LDA predicts that Sc2Rh4CuPtB2 in I4/mmm has a V/N of 13 Å³ per atom.
HSE gives In3Hg6Nb2Ta in No. 65 a V/N of 23 Å³ per atom.
vdW-DF3-opt1 predicts that RhAuF4 in No. 65 has a V/N of 15 Å³ per atom.
GGA-PBEsol gives Cu2PtLiTi8 in No. 12 (remark: doubtful: it relaxed to a cell whose proportions differ from the given one's by over 8%) a V/N of 15 Å³ per atom.